According to r²SCAN, ZrPbAg2S2Se2 (C2) has a direction-averaged hole mass mh (harmonic mean) of 0.481 m_e, a polycrystalline shear modulus in the Voigt-Reuss-Hill approximation of 6.16 GPa, a Young's modulus (Voigt–Reuss–Hill average) of 17.04 GPa, a Poisson's ratio (Voigt–Reuss–Hill average) of 0.383 and a longitudinal sound speed in the polycrystalline material of 2.360 km s⁻¹. According to PBEsol, Sr2Li2HfSe5 (C2/m) has a direction-averaged hole mass mh (harmonic mean) of 0.428 m_e, a polycrystalline shear modulus in the Voigt-Reuss-Hill approximation of 23.76 GPa, a Young's modulus (Voigt–Reuss–Hill average) of 60.24 GPa, a Poisson's ratio (Voigt–Reuss–Hill average) of 0.267 and a longitudinal sound speed in the polycrystalline material of 3.736 km s⁻¹.